Within DFT (r2SCAN), C1 Mg1 Ni2 Rh1 in P4/mmm, No. 123 is found to have a B0 of 194 GPa. Within DFT (r2SCAN), O11 Sb2 Sr6 in P1, No. 1 is found to have a hole effective mass at 9° from the a axis of 2.2 m_e and an effective mass of holes at 10° to the ac-plane normal of 5.9 m_e. Ag2 Cl8 Cr1 Tl1 in P2/m, No. 10 was studied in r2SCAN+U+rVV10, where its electron m* at 3° relative to [101] equals 0.36 m_e, its effective electron mass in the b direction equals 0.52 m_e and its electron m* at 6° relative to [101̄] equals 1.5 m_e. Within DFT (r2SCAN), Al4 Ga3 La2 Pd1 in P4̄m2, No. 115 is found to have a reflectance at 450 nm of 55 %, a reflectance at 550 nm of 60 %, a reflectance at 633 nm of 61 % and a reflectance at 650 nm of 61 %.